According to DFT-r2SCAN, Rb3AsO4 (trirubidium arsenate) (P63) has a G_VRH of 2.84 GPa, a Hill-averaged Young's modulus of 7.67 GPa, a C11 of 8.93 GPa, a C12 of 6.57 GPa and a C13 of 9.08 GPa.
According to PET-OMat-S (machine-learned potential), Ni2 V1 Zn1 (P4/mmm) has a bulk modulus B of 168 GPa.